Calculated properties

Crystal; Symmetry; Method; Remark; Result
Y4Ir3Ag; P4/mmm; r2SCAN; -; volume 20.7 Å³ per atom
Li₄Tb₃ErS₈; R3̄m, #166; HSE06; 4f levels left out; calculated band gap 2.81 eV
Fe₃Rh₄Zn; R3̄m, #166; r2SCAN; -; "resistivity times mean free path along worst axis 27.0 ×10⁻¹⁶ Ω m²; spin polarisation of current 93 %"
InGaSnF6; P3m1; r2SCAN with spin–orbit coupling; -; "valence spin splitting 2 meV; conduction spin splitting 120 meV"
CaPtAl2; R3m; r2SCAN; -; formation energy -0.85 eV per atom
YbZnIn; P63/mmc; r2SCAN; -; "quadrupole coupling size (In) 294 MHz; highest NQR line (In) 48.9 MHz"
antimony sulfate; P2₁/c, #14; r2SCAN; -; "bulk over shear modulus 1.33; longitudinal sound speed 3.70 km/s; transverse sound speed 2.27 km/s; mean sound speed 2.51 km/s; Debye temperature 314 K; minimum lattice thermal conductivity 0.81 W/(m K)"
CaPd₄Al₈; I4/mmm, #139; r2SCAN; -; "absorption of a small sphere in water (400 to 700 nm) 15 μm²/μm³; absorption of a small sphere in water (700 to 1350 nm) 4.9 μm²/μm³"
BaPt₂SnSb; P4/nmm, #129; r2SCAN; -; "mean Bader basin volume (Ba) 25.1 Å³; mean Bader basin volume (Pt) 25.8 Å³; mean Bader basin volume (Sn) 21.3 Å³; mean Bader basin volume (Sb) 22.8 Å³"
Cs2LiY(BH4)6; Fm-3; HSE06; -; "calculated least direct gap 6.29 eV; calculated band gap with spin-orbit coupling 6.27 eV"
TiNiGa; P6̄m2, #187; r2SCAN; -; "electrons per atom (filled shells, Ti 3d) 2.9; band centre from the Fermi level (filled shells, Ti 3d) -1.82 eV; electrons per atom (filled shells, Ni 3d) 8.8; band centre from the Fermi level (filled shells, Ni 3d) -2.15 eV; electrons per atom (filled shells, Ga 4s) 1.2; band centre from the Fermi level (filled shells, Ga 4s) -7.04 eV"
Ti₂Co₂In; Cmmm, #65; r2SCAN; -; "plasma frequency 3.73 eV; rms Fermi velocity 3.77 ×10⁵ m/s; resistivity times mean free path 14.2 ×10⁻¹⁶ Ω m²; lowest plasma frequency 1.77 eV; highest plasma frequency 4.57 eV; resistivity times mean free path along best axis 9.61 ×10⁻¹⁶ Ω m²"
C₁₆H₁₆N₄O; P1̄, #2; r2SCAN+rVV10; -; "mean Bader charge (C) 0.14 e; mean Bader charge (H) 0.14 e; mean Bader charge (O) -0.82 e; mean Bader charge (N) -0.92 e"
Hg₂CdGeF₆; C2/m, #12; r2SCAN; -; r2SCAN gap without the coupling 2.71 eV
BaSnSeS; P6₃mc, #186; r2SCAN+rVV10; -; "gap slope with pressure -117 meV/GPa; calculated gap slope with log volume 4.04 eV; calculated least direct gap slope with log volume 2.15 eV; hydrostatic bulk modulus 34.4 GPa"
C₁₄H₁₇BrN₂; P2₁, #4; r2SCAN+rVV10; -; "electron density of states mass 3.2 m_e; effective density of conduction states at 300 K 1.4e+20 per cm³; distance to the next conduction band 0.13 eV; hole mass 6.6 m_e; hole density of states mass 6.6 m_e; effective density of valence states at 300 K 4.2e+20 per cm³"